When Y substituting for Sr in Sr2SnO4 (space group P42/ncm) (1 in 8) is calculated with PBEsol, the substitutional energy is -0.1 eV.
When a neutral Te vacancy defect (VTe) in Hf3S2SeTe3 (space group P31m) (27 atoms per supercell) is calculated with LDA, the calculated largest gap near E_F is 0.274 eV and the calculated energy gap between occupied and unoccupied states is 0.000 eV.
We ran LDA on CS3Sc4 (space group I4/mmm) and found that its electronic density of states near the Fermi level (within about 0.4 eV) is 0.317 states/eV per atom.
When Se on the Te site (Se_Te) in TeV2 (space group P4/nmm) (on 1 of 8 sublattice sites) is calculated with vdW-DF2, the electronic density of states near the Fermi level (within about 0.4 eV) is 0.943 states/eV per atom.
We ran TASK on Bi substituting for Pb (6-fold site) in Pb3O4 (space group P42/mbc) (1 in 12) and found that its total magnetic moment per cell is 0.999 Bohr magnetons and its maximum atom-resolved spin moment is 0.167 Bohr magnetons.
When a thin (100)-oriented layer of GeMn2SiY (roughly 8 Å in thickness, outermost Mn sites occupied by Fe) is calculated with r²SCAN (remark: doubtful), the work function Φ is 4.2 eV.
When AsCuNaRb (space group P21/m) is calculated with HSE06, the hole effective mass m_h* harmonically averaged over directions is 1.225 m_e.
We ran r²SCAN on a neutral Mg vacancy defect (VMg) in Mg3Rh2Y3Zn (space group P31m) (27 atoms per supercell) and found that its electronic density of states near the Fermi level (within about 0.4 eV) is 0.648 states/eV per atom.
We ran SevenNet-0 (machine-learned potential) on MgSe2Zn (space group Pmn21) and found that its cell volume per atom is 25 Å^3/atom.
We ran HSE06 on the neutral Pt self-interstitial (Pt_i) in Pt4Si4Zr3 (space group Immm) (33 atoms per supercell) and found that its electronic density of states near the Fermi level (within about 0.4 eV) is 0.287 states/eV per atom.
When As on the S site (AsS) (site 4 of 4) in Cd4HgS4Se (space group P1) (on 1 of 12 sublattice sites) is calculated with HSE06 (remark: doubtful: it includes the strain energy of another functional's geometry), the substitutional energy is 2.2 eV.
When the (110) surface plane of Mn3TaTi2 (space group P4/mmm) (film 8.4 angstroms in thickness) is calculated with r²SCAN (remark: doubtful), the electronic density of states near the Fermi level (within about 0.2 eV) is 1.201 states/eV per atom.